Simulation summary

1. Ta3Nb3W2C4 (space group P3m1), P substitutional on C (P_C) (next to 3 Nb and 3 W), 1 in 16: PBEsol D(E) averaged from about 0.4 eV below to about 0.4 eV above EF 0.397 states/eV per atom
2. Sc2ZnAl3 (space group Pmm2), neutral Sc vacancy (next to 10 Al, 2 Sc and 2 Zn), 36-atom cell, from the pure elements: SevenNet-l3i5 (machine-learned potential) formation energy E_f 2.59 eV
3. TaSn4S6Se4 (space group P3m1), In substitutional on Sn (In_Sn) (site 2 of 4), 1 in 12: r²SCAN+D3(BJ) D(E) averaged from about 0.4 eV below to about 0.4 eV above EF 0.394 states/eV per atom
4. Cu9Al4 (space group P-43m), neutral Cu vacancy defect (Vac_Cu) (site 4 of 6), 52-atom cell: LDA D(E) averaged from about 0.4 eV below to about 0.4 eV above EF 0.202 states/eV per atom